First-principles data

m-HfO2, Au interstitial (Au_i), charge +1, atom: Hf with 7 O at 2.06 to 2.25 Å and 1 Au at 2.65 Å, 2.7 Å from the defect | r2SCAN | ground-state Bader charge of Hf: 2.58 e | defect-induced change in the Bader charge on hafnium: -0.07 e